Within r²SCAN+D3(BJ), a neutral W-on-Mo antisite (next to 3 S and 3 Se) in WMoSSe3 (Cm) (24-atom cell, from the pure elements) (remark: doubtful: it includes the strain energy of another functional's geometry) is found to have a defect formation enthalpy ΔHf of 0.32 eV.
A neutral Hᵢ center in AlIn₂N₃ (Imm2, no. 44) (30-atom cell, chemical potentials of the pure elements) was studied in PBEsol, where its defect formation enthalpy ΔHf equals 1.09 eV.